Simulation summary

Formula & Symmetry & System & Functional & Remark & Result \\
\hline
an isolated pair of neutral V and Bi atoms & - & lowest electronic state found, relative to the separate atoms & scalar-relativistic PBE0 & not checked against measurements; lacks spin-orbit coupling, which matters here & pair interaction energy at an interatomic distance of 1 Å 198.4 eV; pair interaction energy at an interatomic distance of 1.1 Å 133.3 eV; pair interaction energy at an interatomic distance of 1.2 Å 90.02 eV; pair interaction energy at an interatomic distance of 1.3 Å 59.78 eV; pair interaction energy at an interatomic distance of 1.4 Å 39.83 eV; pair interaction energy at an interatomic distance of 1.5 Å 26.13 eV \\
cation-deficient wurtzite ZnO with 2.08% of cation sites vacant to compensate In on 4.17% of cation sites & - & stress-free, one quasi-random Zn45In2O48 cell, lowest unconstrained path found for polarization reversal in 48 formula units & GGA-PBEsol & not checked against measurements & transition-state energy for polarization switching, relative to the initial polar state 46.5 meV per formula unit \\
adsorbed NH$_3$ on the Si termination of C49-TiSi$_2$(021) (indexed with a < c < b) & - & - & optB88-vdW//rev-vdW-DF2 & the same calculation in rev-vdW-DF2 missed its lab check on binding energies & free energy of adsorption with harmonic vibrational contributions at 200 °C and 10 Pa 0.45 eV; free energy of adsorption with harmonic vibrational contributions at 300 °C and 10 Pa 0.68 eV; free energy of adsorption with harmonic vibrational contributions at 400 °C and 10 Pa 0.91 eV \\
P at the coincidence boundary between Ru (0001) and WC-prototype TaN (0001) terminated by Ta & - & one solute atom per 1.01 nm², matched at 16:13 surface cells, rotated by 13.9°, TaN strained by 2.2% and 2.2% & RPBE & the same calculation in r2SCAN missed its lab check; an idealized interface, with no sites tried inside the TaN; the conductor would break within itself first & Rice-Wang strengthening energy per solute atom (positive = strengthening, negative = embrittling), solute remaining on the Ru surface -1.11 eV \\
Si-terminated TiSi(210) (lattice constants b < c < a) with adsorbed SiBr$_4$ & - & - & detailed balance with unit sticking on optB88-vdW//rev-vdW-DF2 & the same calculation in rev-vdW-DF2 missed its lab check on binding energies & log10(k$_d$/s⁻¹) for desorption at 200 °C 7.7; log10(k$_d$/s⁻¹) for desorption at 300 °C 9.2; log10(k$_d$/s⁻¹) for desorption at 400 °C 10.1 \\
one W atom filling a single Si vacancy 2.1 Å beneath the Sc-terminated (010) facet of ScSi & - & axes c < a < b, W relaxes off the site & BEEF-vdW on rescaled rev-vdW-DF2 geometries & the same calculation in rev-vdW-DF2 missed its lab check on pure metals; a host atom moved far off its site; reference state: run without spin, though it may be magnetic & segregation energy E$_{seg}$ with respect to the same type of site at a depth of 5.4 Å (negative if this site is favoured) -0.52 eV \\
a-InGaZnO$_4$ (cooling rate 270 K/ps) & - & O atom (bonded to 3 In and 1 Ga at 1.89 to 2.32 Å), defect-free, quenched sample 6 & LAK on r2SCAN geometries & such values missed their lab check; a learned potential made the glass & nuclear quadrupole coupling constant C_Q of ¹⁷O -4.07 MHz \\
otherwise H-passivated Si(001)-2×1 surface with non-rebonded SB steps & - & reaction H2O(g) → OH* + H* (dissociative adsorption) at two neighbouring atoms of a step's edge (bare Si and bare Si), 4.73 nm² cell & r2SCAN+rVV10 & - & change in activation energy on including ZPE, with the adsorbed state as the initial state -0.13 eV; ZPE(TS) − ZPE(separated reactants) -0.05 eV; ZPE contribution to the adsorption energy of the precursor state before reaction 0.08 eV; change in the product's energy relative to the separated reactants on including ZPE 0.01 eV \\
amorphous In-Ga-Zn-O (In:Ga:Zn = 1:3:6) & - & O atom (neighbours Zn at 1.90 Å (which has 4 O), Zn at 2.01 Å (4 O), Zn at 2.06 Å (5 O), In at 2.14 Å (5 O); 5.07 Å from the defect) at interstitial H (charge 0; as H on metal; nearest metals Zn at 1.7 Å, Zn at 1.7 Å, Zn at 2.8 Å, Zn at 3.0 Å and Zn at 3.1 Å) & LAK on r2SCAN geometries & a learned potential made the glass; the structure isn't a minimum in HSE06; this form is never the stable one in HSE06 & ¹⁷O isotropic hfcc -17.7 MHz; principal ¹⁷O hyperfine coupling constant of smallest magnitude -1.4 MHz; intermediate-magnitude principal value of the ¹⁷O hyperfine tensor -1.6 MHz; ¹⁷O HFC tensor principal value of greatest magnitude -49.9 MHz \\
amorphous TiO$_2$ surface with an OH density of 4.1 nm⁻² & - & reaction OH* + AcOH → OAc* + H2O (AcOH = acetic acid), 1.46 nm² cell, gas at 10 Pa & transition-state theory on r2SCAN+rVV10 & this method missed its lab check on sticking probabilities; one patch of a glass that a learned potential made & lg(r$_{net}$ / s⁻¹) per site, competing pathways excluded, T = 150 °C 4.5; lg(r$_{net}$ / s⁻¹) per site, competing pathways excluded, T = 250 °C 4.5; lg(r$_{net}$ / s⁻¹) per site, competing pathways excluded, T = 350 °C 4.4; lg(r$_{net}$ / s⁻¹) per site, competing pathways excluded, T = 450 °C 4.4 \\
monoclinic HfO$_2$ & P2$_1$/c & substitutional Mg impurity at the Hf site (Mg$_{Hf}$), net spin 2 μB at charge +2 and 1 μB at charge +1 & HISS & the same atoms are lower as another defect; the host also self-traps holes; such barriers missed their lab check, and real ones can be far lower & classical hole capture barrier at charge +1 from the configuration coordinate diagram 0.09 eV \\
6-cation-layer free-standing (10$\bar{1}$0) slab of hexagonal wurtzite GaN (P63mc) & - & 2×1 cell, with 2 H2O taken up on each face per 33 Å² cell & r2SCAN+rVV10 & not checked against measurements & eff. coordination no., cation layer 1 from the surface, avg. of both faces 4.0; eff. coordination no., cation layer 2 from the surface, avg. of both faces 4.0; eff. coordination no., cation layer 3 from the surface, avg. of both faces 4.0 \\
an isolated pair of neutral Te and W atoms & - & lowest electronic state found, classical scattering by the repulsive part of the potential, by centre-of-mass energy & scalar-relativistic PBE0 & not checked against measurements & σ$_m$ at 100 eV 5.76 Å²; σ$_m$ at 300 eV 3.70 Å²; σ$_m$ at 1000 eV 2.11 Å²; σ$_m$ at 3000 eV 1.19 Å² \\
Si$_2$N$_2$O in non-crystalline form & - & reaction Si-N + NH3 → Si-NH2 + H-N of one molecule with one Si-N bond, at one 1.75 Å bond picked as typical, with the attacked Si bonded to 4 N, and the leaving N to 3 Si at angles of 90° and 151° to the bond & r2SCAN+rVV10 & a learned potential made the glass; the highest of 2 saddles; leaves out any barrier to the bond's final parting & computed E$_g$(Γ) at the transition state 3.30 eV \\
reaction SiFClBr(g) + e⁻ → SiFBr⁻(g) + Cl(g) & - & - & r2SCAN-D4//ωB97X-D3(BJ) & not checked against measurements & E$_{th}$ (thermochemical, 0 K) 1.99 eV \\
amorphous Si3N4 with 4.3 NH2 and 4.3 NH per nm² & - & reaction [C2H3O2]* + Mo(CO)6 → [C2H3O2]Mo(CO)5* + CO at a full inhibitor layer of acetic acid (bound by AcOH + NH2* → C2H3O2* + NH3; 4.3 per nm²), 1.16 nm² cell & ωB97M-V//r2SCAN+rVV10 & not checked against measurements; its edge-sharing tetrahedra may be unusually reactive; one patch of a glass that a learned potential made; the slab has a lower form & TS energy relative to separated reactants 0.66 eV; activation barrier from the adsorbed state 1.34 eV; energy change of reaction from isolated reactants to adsorbed products 0.30 eV; reaction energy from the separated reactants to the separated products 0.01 eV \\
Ruddlesden-Popper Ba3Zr2O7 & - & (001) film at -2% biaxial strain, space group Ccce, the ideal Ruddlesden-Popper cell's axes a ≤ b & PBEsol on r2SCAN+rVV10 geometries & not checked against measurements & average BEC of Ba along a 2.64 e; mean barium dynamical effective charge along the b axis 2.64 e; ⟨Z*$_{cc}$⟩ of Ba 2.91 e; average BEC of Zr along a 6.09 e; mean zirconium dynamical effective charge along the b axis 6.09 e; ⟨Z*$_{cc}$⟩ of Zr 5.32 e \\
wurtzite ZnO co-doped with Li (4.17% of cation sites) and Y (4.17% of cation sites) & - & stress-free, one quasi-random Zn44Li2Y2O48 cell, single domain & LDA & not checked against measurements & piezoelectric coefficient e$_{33}$ 1.55 C/m2; piezoelectric coefficient e$_{31}$ -0.72 C/m2; piezoelectric coefficient e$_{15}$ -0.53 C/m2; piezoelectric stress constant e$_{31}$,f of a clamped thin film -1.62 C/m2 \\
amorphous In-Ga-Zn oxide (In:Ga:Zn = 4:2:3) & - & O atom (bonded to 3 In and 1 Zn; 3.77 Å from the defect) at an O vacancy (charge 0; the missing O was bonded to 4 In; nearest metals In at 2.2 Å, In at 2.2 Å, In at 2.4 Å, In at 2.4 Å and In at 3.1 Å) & r²SCAN & such values missed their lab check; a learned potential made the glass & nuclear quadrupole coupling constant C_Q of ¹⁷O 3.87 MHz; quadrupolar asymmetry 0.43 \\
gas-phase reaction ZrCl3(Me-amd) → ZrCl2(Me-amd) + Cl & - & Me-amd: N,N'-dimethylacetamidinato & a collision-limit estimate on PBE0-D3(BJ) & not checked against measurements & upper-bound log10 k(p→∞) at 200 °C, with k in s⁻¹ -34.0; upper-bound log10 k(p→∞) at 300 °C, with k in s⁻¹ -25.2; upper-bound log10 k(p→∞) at 400 °C, with k in s⁻¹ -19.1 \\
bare W(110) & - & dichlorodimethylsilane adsorbed, 1.13 nm² cell & r2SCAN+rVV10 & - & μ$_{cell}$(after adsorption) − μ$_{cell}$(before adsorption), positive for the positive end outward 0.94 e Å; work function change ΔΦ on adsorption -1.51 eV; shift in the adsorption energy due to zero-point vibrations 0.00 eV; entropy change upon adsorption within the harmonic approximation, T = 250 °C, p = 1 bar -157 J/(mol K) \\
MoSi$_2$ (C11b), (1 1 10)[1$\bar{1}$0] symmetric tilt grain boundary & - & - & GGA-PBEsol & not checked against measurements & work of separation into two free surfaces 3.36 J m-2 \\
single gas-phase pair of neutral V and Nb atoms & - & lowest electronic state found, relative to the separate atoms & scalar-relativistic r2SCAN & not checked against measurements & pair interaction energy at an interatomic distance of 0.6 Å 898.5 eV; pair interaction energy at an interatomic distance of 0.7 Å 523.3 eV; pair interaction energy at an interatomic distance of 0.8 Å 297.5 eV \\
gas-phase bond fission of PtBr$_4$ yielding PtBr$_3$ + Br & - & - & r2SCAN-D4//ωB97X-D3(BJ) & not checked against measurements; a ground state's spin is unsure & bond dissociation energy at 0 K 1.92 eV \\
Au & Fm$\bar{3}$m & Rh solute–vacancy exchange jump into a neighboring Au site, 2.92 Å jump with fractional vector 0, 0.5, 0.5 & r²SCAN & not checked against measurements; may depend on the cell's size & migration energy E$_m$ 1.16 eV \\
dissociative attachment process e + SnH(NH$_2$)$_2$ → H⁻ + Sn(NH$_2$)$_2$ in the gas phase & - & - & PBE0-D3(BJ)//ωB97X-D3(BJ) & not checked against measurements & E$_{th}$ (thermochemical, 0 K) 0.49 eV \\
solid compound Al(C$_2$H$_7$N)H$_3$ (C$_2$H$_7$N denotes the species with SMILES CNC) & - & molecular crystal, space group P21/c, 4 formula units per primitive cell & r2SCAN-D4//rev-vdW-DF2 & the same calculation in rev-vdW-DF2 missed its lab check on differences between like compounds; melting and decomposition are ignored; this method overstates metal-organics' vapor pressures, on average over tenfold & log10(p$_{vap}$/Pa) at 25 °C 0.0; log10(p$_{vap}$/Pa) at 75 °C 2.1; log10(p$_{vap}$/Pa) at 125 °C 3.7; sublimation temperature at 1 Torr vapor pressure 348 K \\
α-cristobalite SiO$_2$(101) surface with a single-silanol density of 4.9 nm⁻² & - & reaction O-SiCl3* + H2O + H2O → O-SiCl2(OH)* + HCl + H2O (co-reactant's ligand exchange; following O-H* + SiCl4 → O-SiCl3* + HCl; the grafted Si is bonded to one O of the surface), 1.63 nm² cell & r2SCAN+rVV10 & not checked against measurements & coadsorption energy of the two molecules prior to reaction (negative when bound) -1.54 eV; reaction energy from separated reactants to separated products -0.13 eV; best-site reaction energy including product desorption, from separated reactants to separated products (best of the sites found) -0.49 eV; reaction energy ΔE, separated reactants → adsorbed products (before desorption) -1.20 eV; total desorption energy of the two gaseous products 1.08 eV \\
single gas-phase pair of neutral Ti and Cu atoms & - & lowest electronic state found, relative to the separate atoms & scalar-relativistic ωB97M-V & not checked against measurements & pair interaction energy at an interatomic distance of 1.8 Å 1.236 eV; pair interaction energy at an interatomic distance of 2 Å -0.323 eV \\
gaseous Ir(OH)⁺ & - & cation of: hydroxoiridium & ωB97M-V//ωB97X-D3(BJ) & - & ground-state 2S + 1 value 4 \\
amorphous In-Ga oxide (In:Ga = 3:1) & - & O atom (bonded to 2 In and 1 Ga at 1.84 to 2.13 Å), defect-free, quenched sample 1 & HSE06 on r2SCAN geometries & such values missed their lab check; a learned potential made the glass & nuclear quadrupole coupling constant C_Q of ¹⁷O 4.13 MHz \\
antipolar orthorhombic (Pbca) ZrO2 with Y on 6.25% of the cation sites and compensating vacancies on 1.56% of the O sites & - & clamped to the polar phase's (111) plane at -3% biaxial strain, in its own lowest orientation, one quasi-random Zr30Y2O63 cell & r2SCAN+rVV10 & - & average Bader charge of Y 2.22 e; average Bader charge of Zr 2.68 e; average Bader charge of O -1.35 e \\